DFT results

CdCl2, sheet by PBE0@PBE → calculated Eg 6.16 eV
rhombohedral HfSi6C7 (#160) by MS2 → calculated Eg 1.25 eV
AlGaZnO4 (Imma) by PBEsol → calculated Eg 3.14 eV
Li2IrReO6 (R3) by LDA (remark: doubtful: the gap is so narrow that the bands may be crossed or inverted) → calculated Eg 0.10 eV
monoclinic In6P4SbAs (#8) by r2SCAN → calculated Eg 0.45 eV
tetragonal Ti2SrCaO6 (#99) by PBEsol → calculated Eg 1.80 eV
tetragonal TiPbSr2O6 (#123) by r2SCAN → calculated Eg 0.65 eV
Mg3ZnO4 (P4/mmm), -4.5% uniaxial strain along [001], other dimensions held by revPBE+D3(BJ) → calculated Eg 3.32 eV